Task: estimate the ωB97M-V//ωB97X-D3(BJ) result for the gas-phase dissociative electron attachment e⁻ + Mg(CF3)Cl → Mg(CF3) + Cl⁻ (remark: not checked against measurements).
Answer: thermochemical threshold energy at 0 K 1.20 eV

Q: What does PBE0-D3(BJ)/SMD//B3LYP-D4 give for the aqueous oxidation of the Si-H bond of SiH2F-H by H2O2 (3 further explicit waters, etchant at 1 mol/L, multistep oxidation) (remark: this method missed its lab check; no saddle was found, so a constrained structure stands in for it; in ωB97M-V/SMD it lies below a neighboring minimum, so is no barrier from that side)?
A: The Gibbs energy of the first transition state relative to the separated reactants (Si-O forms, 25 °C) is 23.6 kJ/mol.